First-principles data

| formula | case | theory | remark | Si 2p core-level shift relative to the same atom in the defect-free structure [eV] |
|---|---|---|---|---|
| model 3 of the SiO2/Si(001) interface | Si atom (bonded to 1 H at 1.49 Å and 3 Si at 2.27 to 2.36 Å; bonded to the added H; 2.0 Å into the Si from the interface) at a Si vacancy with added H (charge +1; 3.1 Å into the Si from the interface) in a stack | HSE06 ΔSCF | atoms' shifts narrowly missed their lab check; one small model of the interface; atoms move off their sites; the frozen core made Si's shifts 12% too large in test molecules | 0.23 |